DFT results

PBEsol predicts that Fe2Ni5Pd5 (#25) (Pmm2 order with 67% unlike pairs) has a density of electronic states g(E) within roughly 0.4 eV on either side of the Fermi level of 0.985 states/eV per atom, a spin polarization near the Fermi level of -56.58 %, a largest on-site spin moment of 3.087 μB and a configurational energy relative to the ordered Pmmm structure containing 67% unlike pairs of 2.363 meV/atom.
HSE06 predicts that NbW4Cr5 (#123) has a calculated band-gap energy of 0.00 eV.
r²SCAN predicts that CsRbBi2O5 (#1) has a calculated smallest direct gap of 1.618 eV.
GFN1-xTB (tight binding) predicts that Bi2Se2Te (#6) has a compression modulus of 47 GPa.
PBEsol+DMFT predicts that PrRhNiGeSb (P4/nmm) has a largest persistent d-electron local moment in the paramagnet of 0.084 μB, a largest instantaneous d-electron local moment of 1.175 μB and a quasiparticle mass enhancement of 1.118.
HSE12s predicts that TiPtRu2 (P21/m) has a calculated band-gap energy of 0.00 eV.
r2SCAN+rVV10 gives HfNbSe4 (#164) a density of electronic states g(E) within roughly 0.4 eV on either side of the Fermi level of 0.355 states/eV per atom.
PET-OMat-S (machine-learned potential) gives CdGeS2 (#123) a formation energy from the elements of -0.35 eV/atom.
r²SCAN predicts that Mn5Fe2Ni7 (#123) has a volume per atom of 12.2 Å³ per atom.
Stillinger-Weber (force field) predicts that Cd2ZnSe2Te (#119) has a volume per atom of 27.8 Å³ per atom.
HSE06 predicts that SrMg2Ti2O7 (#8) (Cm order with 50% unlike pairs) has a calculated density of 4.215 g/cm^3, an average nearest-neighbor distance ⟨d_NN⟩ of 1.952 Å, an a of 5.781 Å, a lattice parameter b of 16.22 Å, a lattice constant c of 5.782 Å and a ∠(a, c) of the conventional cell of 90.31 deg.
LDA gives cesium lead fluoride (#161) an electron effective mass of 0.94 m_e.
r²SCAN predicts that MAX-phase niobium gallium carbide (+2.4% uniaxial strain along [11-20], other dimensions held) has a density of electronic states g(E) within roughly 0.2 eV on either side of the Fermi level of 0.438 states/eV per atom, an E(ε) − E(0) of 7.985 meV/atom and a uniaxial stress (tension positive) of 7.173 GPa.
rev-vdW-DF2 predicts that magnesium indium selenide (#111) has a volume per atom of 28.5 Å³ per atom.
LDA gives MgTl2CdF6 (P4/mmm) (remark: doubtful) a hole effective mass (harmonic mean over directions) of 0.896 m_e.
WC gives Sc4PtZnAlGa (#160) a density of electronic states g(E) within roughly 0.2 eV on either side of the Fermi level of 0.560 states/eV per atom.
HSE06 gives SrMnAs (#129) (at 4.5 GPa) (remark: doubtful: it relaxed to a cell whose proportions differ from the given one's by over 8%) a compression modulus of 61 GPa.
PBEsol predicts that LaCdPS (#166) (+3.6% shear strain between [0001] and [1-100]) has an electron effective mass of 0.19 m_e.
PBEsol gives PbBi2O6 (#162) a volume per atom of 15.9 Å³ per atom.
r²SCAN predicts that Y4Co3Zn (#25) (remark: doubtful: it relaxed to a cell whose proportions differ from the given one's by over 8%) has a net spin moment of 0.22 Bohr magnetons per atom.
PBEsol predicts that LaTiNO2 (#51) has a formation energy from the elements of -2.81 eV/atom.
LDA (VWN) predicts that HgSnSeTe (Amm2) has a density of electronic states g(E) within roughly 0.2 eV on either side of the Fermi level of 0.385 states/eV per atom.
MACE-MPA-0 (machine-learned potential) predicts that TaWB (#127) has an isotropic shear modulus μ (Hill approximation) of 145.9 GPa, an E_Hill of 380.5 GPa, an elastic constant C11 of 557.5 GPa, an elastic constant C12 of 209.0 GPa, an elastic constant C13 of 244.6 GPa and an elastic constant C33 of 421.3 GPa.
PBEsol gives Fe2Co3Cu3 (#115) (+1% uniaxial strain along [110]) a net spin moment of 1.27 Bohr magnetons per atom.